IrSi (iridium monosilicide) (Pnma, No. 62), solute Ti atoms, element-rich limits at μ$_{i}$ = μ$_{i}$(pure element) or where a vacancy formation energy reaches zero, other compounds neglected | RPBE on r2SCAN geometries (remark: not checked against measurements) | Q$_{int}$ (equilibrium, Ir-rich, from the most stable site): 3.08 eV | Q$_{int}$ (equilibrium, Si-rich, from the most stable site): 3.54 eV
MoP (P-6m2), dissolved Li, rich limits set by the pure elements or spontaneous vacancies, ignoring other compounds | RPBE on r2SCAN geometries (remark: not checked against measurements) | Q$_{int}$ (equilibrium, Mo-rich, from the most stable site): 2.94 eV | Q$_{int}$ (equilibrium, P-rich, from the most stable site): 4.19 eV
Ni$_{3}$Si (trinickel silicide) (Pm$\bar{3}$m, No. 221), solute Li atoms, element-rich limits at μ$_{i}$ = μ$_{i}$(pure element) or where a vacancy formation energy reaches zero, other compounds neglected | optB86b-vdW on r2SCAN geometries (remark: not checked against measurements) | Q$_{int}$ (equilibrium, Ni-rich, from the most stable site): 3.43 eV | Q$_{int}$ (equilibrium, Si-rich, from the most stable site): 3.89 eV
ZrB2 (P6/mmm), dissolved Zn, rich limits set by the pure elements or spontaneous vacancies, ignoring other compounds | RPBE on r2SCAN geometries (remark: not checked against measurements; may not be converged with the cell's size; this route is in doubt) | Q$_{int}$ (equilibrium, Zr-rich, from the most stable site): 9.40 eV | Q$_{int}$ (equilibrium, B-rich, from the most stable site): 9.39 eV
MoN (Pnma), dissolved Ga, rich limits set by the pure elements or spontaneous vacancies, ignoring other compounds | r2SCAN (remark: not checked against measurements; the perfect host can distort, which makes this less sure; this route is in doubt) | Q$_{int}$ (equilibrium, Mo-rich, from the most stable site): 7.82 eV | Q$_{int}$ (equilibrium, N-rich, from the most stable site): 8.85 eV
Mo$_{3}$Si (trimolybdenum silicide) (Pm$\bar{3}$n, No. 223), solute Pt atoms, element-rich limits at μ$_{i}$ = μ$_{i}$(pure element) or where a vacancy formation energy reaches zero, other compounds neglected | PBEsol on r2SCAN geometries (remark: not checked against measurements; a lower, disordered structure isn't counted; this route is in doubt) | Q$_{int}$ (equilibrium, Mo-rich, from the most stable site): 7.72 eV | Q$_{int}$ (equilibrium, Si-rich, from the most stable site): 6.42 eV
Ti (titanium) (P6$_{3}$/mmc, No. 194), solute Cr atoms | r2SCAN (remark: this method missed its lab check; this route is in doubt) | Q$_{int}$ (equilibrium, from the most stable site): 1.81 eV
NiSi$_{2}$ (nickel disilicide) (Fm$\bar{3}$m, No. 225), solute Re atoms, element-rich limits at μ$_{i}$ = μ$_{i}$(pure element) or where a vacancy formation energy reaches zero, other compounds neglected | RPBE on r2SCAN geometries (remark: not checked against measurements) | Q$_{int}$ (equilibrium, Ni-rich, from the most stable site): 4.55 eV | Q$_{int}$ (equilibrium, Si-rich, from the most stable site): 5.49 eV
IrO$_{2}$ (iridium oxide) (P4$_{2}$/mnm, No. 136), solute Rh atoms, element-rich limits at μ$_{i}$ = μ$_{i}$(pure element) or where a vacancy formation energy reaches zero, other compounds neglected | optB86b-vdW on r2SCAN geometries (remark: not checked against measurements) | Q$_{int}$ (equilibrium, Ir-rich, from the most stable site): 5.37 eV | Q$_{int}$ (equilibrium, O-rich, from the most stable site): 8.21 eV
ZrC (Fm-3m), dissolved Si, rich limits set by the pure elements or spontaneous vacancies, ignoring other compounds | PBEsol on r2SCAN geometries (remark: not checked against measurements) | Q$_{int}$ (equilibrium, Zr-rich, from the most stable site): 5.58 eV | Q$_{int}$ (equilibrium, C-rich, from the most stable site): 4.61 eV
TiC (titanium carbide) (Fm$\bar{3}$m, No. 225), solute Cd atoms, element-rich limits at μ$_{i}$ = μ$_{i}$(pure element) or where a vacancy formation energy reaches zero, other compounds neglected | PBEsol on r2SCAN geometries (remark: not checked against measurements) | Q$_{int}$ (equilibrium, Ti-rich, from the most stable site): 8.01 eV | Q$_{int}$ (equilibrium, C-rich, from the most stable site): 7.34 eV
W$_{2}$C (ditungsten carbide) (P$\bar{3}$1m, No. 162), solute Cr atoms, element-rich limits at μ$_{i}$ = μ$_{i}$(pure element) or where a vacancy formation energy reaches zero, other compounds neglected | RPBE on r2SCAN geometries (remark: not checked against measurements) | Q$_{int}$ (equilibrium, W-rich, from the most stable site): 5.27 eV | Q$_{int}$ (equilibrium, C-rich, from the most stable site): 5.32 eV